DFT results

When an In atom (bonded to 6 O; to 5 O without the defect; 2.71 Å from the defect) at interstitial H (charge +1; as a hydroxyl; nearest metals Zn at 2.4 Å, Zn at 2.5 Å, Zn at 2.6 Å, In at 2.7 Å and Zn at 2.9 Å) in amorphous InGaZnO₄ is calculated with r²SCAN (remark: not checked against measurements; a learned potential made the glass; includes a lasting rearrangement of the glass; without the cell's charged background, about 0.2 eV higher per unit of positive charge; with the core hole its sign may differ), the initial-state In 1s core-level shift (CLS) from the mean In binding energy in the defect-free film is -0.06 eV and the initial-state chemical shift of the In 1s XPS binding energy from the same atom's defect-free value is 0.02 eV.